Simulation summary

compound; case; theory; remark; activation barrier from the adsorbed reactant [eV]
Si2H6* dissociation to 2 SiH3* on the Si-terminated (112) surface of tetragonal MoSi2 with 16.9 F adatoms per nm²; 1.24 nm² cell; rev-vdW-DF2; "this method missed its lab check on clean surfaces' barriers; the surface itself rearranges; the layer has a lower arrangement that the search missed; the layer rearranges into a higher form than its reference, and a lower one may exist; may include a further rebuilding of the surface; only an estimate, as no saddle converged"; 3.93